Simulation summary

fcc silver, migration of the Ga(Ag)–V(Ag) pair, path: the lowest for long-range travel
functional: RPBE
remark: the same calculation in PBEsol missed its lab check
lowest principal value of the saddle's elastic dipole less the ground state's orientation average (positive if it expands the crystal): -0.1 eV
middle principal value of the saddle's elastic dipole less the ground state's orientation average (positive if it expands the crystal): 0.4 eV
highest principal value of the saddle's elastic dipole less the ground state's orientation average (positive if it expands the crystal): 3.9 eV

sapphire (aluminum oxide), migration of the Hf interstitial, path: the lowest for long-range travel along one line, charge +2
functional: DFT-PBEsol
remark: not checked against measurements
lowest principal value of the saddle's elastic dipole less the ground state's orientation average (positive if it expands the crystal): -11.3 eV
middle principal value of the saddle's elastic dipole less the ground state's orientation average (positive if it expands the crystal): 2.2 eV
highest principal value of the saddle's elastic dipole less the ground state's orientation average (positive if it expands the crystal): 12.7 eV